DFT results

cubic perovskite PdSrH₃
functional: GGA-PBEsol
energy of formation: -0.60 eV per atom

Cs₂H₂S (Amm2, no. 38)
functional: r²SCAN
volume: 28.8 Å³ per atom